{"compound": "InLa4SbN", "space_group": "Cmcm", "system": "121Sb Mössbauer spectrum", "method": "r²SCAN+rVV10", "Sb isomer shift δ (vs. InSb) [mm/s]": 1.42, "eQV_zz(Sb) [mm/s]": 3.21, "antimony electric field gradient (V_zz) [×10²¹ V/m²]": -7.31, "(V_xx − V_yy)/V_zz at the Sb site": 0.46}
{"compound": "RhRuMgSb", "space_group": "F-43m", "system": "121Sb Mössbauer spectrum", "method": "DFT (r2SCAN)", "Sb isomer shift δ (vs. InSb) [mm/s]": 3.86, "eQV_zz(Sb) [mm/s]": 0.00}
{"compound": "CdKSbSe3", "space_group": "P2_1/m", "system": "121Sb Mössbauer spectrum", "method": "r²SCAN+rVV10", "Sb isomer shift δ (vs. InSb) [mm/s]": -7.09, "eQV_zz(Sb) [mm/s]": 6.82, "antimony electric field gradient (V_zz) [×10²¹ V/m²]": -15.6, "(V_xx − V_yy)/V_zz at the Sb site": 0.01}
{"compound": "Ni3Sb2Te2", "space_group": "C2/m", "system": "121Sb Mössbauer spectrum", "method": "DFT (r2SCAN)", "Sb isomer shift δ (vs. InSb) [mm/s]": -0.73, "eQV_zz(Sb) [mm/s]": -5.63, "antimony electric field gradient (V_zz) [×10²¹ V/m²]": 12.8, "(V_xx − V_yy)/V_zz at the Sb site": 0.15}